Computed values

Formula  Symmetry  System  Method  Mean outward relaxation of the nearest neighbours around the defect [Å]  Maximum host-atom displacement [Å]
hexagonal MoTaC2  P-6m2, #187  neutral V(Ta), 36-atom cell  r2SCAN  0.110  0.128
W2Mo2S7Se  Pm  neutral W-on-Mo antisite (next to 5 S and 1 Se), 24-atom cell  PBE+D3(BJ)  0.002  0.006